{"formula": "PdTe", "sg": "F-43m", "xc": "DFT-PBEsol", "bulk modulus [GPa]": 81}
{"formula": "NiCo₂", "sg": "Fd3̄m", "case": "lattice parameters set to RhCo₂ values", "xc": "MACE-MPA-0 (machine-learned potential)", "bulk modulus [GPa]": 147}
{"formula": "Rb3MnCl5", "sg": "I4/mcm", "xc": "DFT-HSE06", "bulk modulus [GPa]": 12}
{"formula": "Al₂SSeTe", "sg": "Cm", "xc": "DFT-r2SCAN", "bulk modulus [GPa]": 30}
{"formula": "MgCrMn₂B₄", "sg": "Pmmm", "xc": "DFT-r2SCAN", "bulk modulus [GPa]": 198}
{"formula": "Ti2Fe2Co2AlGa", "sg": "P-4m2", "case": "on the lattice of Ti2Fe2Ir2AlGa", "xc": "DFT-r2SCAN", "bulk modulus [GPa]": 133}
{"formula": "Co₃Pt₄Cu₅", "sg": "P3m1", "xc": "EAM (force field)", "bulk modulus [GPa]": 163}
{"formula": "LuZr₄In", "sg": "Cmmm", "xc": "PET-MAD-S 1.6 (machine-learned potential)", "bulk modulus [GPa]": 71}
{"formula": "Au2PdSn4", "sg": "R-3m", "xc": "DFT-r2SCAN", "bulk modulus [GPa]": 85}
{"formula": "Mo₂IrAg₂Pt₃", "sg": "Pmm2", "case": "lattice parameters set to Mo₂IrCo₂Pt₃ values", "xc": "DFT-r2SCAN", "bulk modulus [GPa]": 362}
{"formula": "SnHg4SeTe4", "sg": "I4/mmm", "xc": "PET-MAD-S 1.6 (machine-learned potential)", "bulk modulus [GPa]": 47}
{"formula": "WCu₇", "sg": "Fm3̄m", "case": "lattice parameters set to WRh₇ values", "xc": "DFT-r2SCAN", "remark": "doubtful: the run may have ended in a false, metastable or unconverged electronic or spin state", "bulk modulus [GPa]": 125}
{"formula": "PbPdPt2O6", "sg": "Cmmm", "xc": "DFT-r2SCAN", "bulk modulus [GPa]": 195}
{"formula": "InAl₃BSb₅", "sg": "R3m", "xc": "PET-MAD-S 1.6 (machine-learned potential)", "bulk modulus [GPa]": 53}
{"formula": "BeAg₂GeS₄", "sg": "I4̄2m", "xc": "DFT-r2SCAN", "bulk modulus [GPa]": 71}
{"formula": "UCu2Si2", "sg": "I4/mmm", "xc": "PET-OMat-S (machine-learned potential)", "bulk modulus [GPa]": 121}